## surface reaction Ni(CH2CHCH2)(CH2CHCH)_ads → Ni(CH2CHCH2)_ads + CH2CHCH_ads at the Ni/Si-terminated (111) surface of NiSi
rev-vdW-DF2 results
remark: this method puts whole depositions too far uphill
energy change of the surface reaction, each species adsorbed on its own: -0.59 eV

## the reaction C2H5* → CH3* + CH2* on Al/Rh-terminated RhAl(110)
RPBE//rev-vdW-DF2 results
remark: not checked against measurements
energy change of the surface reaction, each species adsorbed on its own: 0.80 eV